DFT results

the gas-phase reaction Rh(Me-amd)(cod) + NH3 → Rh(NH2)(cod) + HMe-amd (Me-amd: N,N'-dimethylacetamidinato, cod: 1,5-cyclooctadiene) was studied in ωB97M(2)//PBE0-D3(BJ) (remark: not checked against measurements; the saddle lies below the separated products; the reactants first form a complex; the barrier from the reactants' complex may be much higher), where its one-step enthalpic barrier at 298 K, measured from the isolated reactants equals 1.3 kJ/mol.